Simulation summary

1. BaSr<sub>2</sub>NiS<sub>2</sub>O<sub>2</sub> (No. 1): r²SCAN (remark: doubtful: the cell and its end members may not have kept one structure) mixing enthalpy with respect to C2/c BaSr<sub>2</sub>NiO<sub>4</sub> and C2/c BaSr<sub>2</sub>NiS<sub>4</sub> 54.84 meV/atom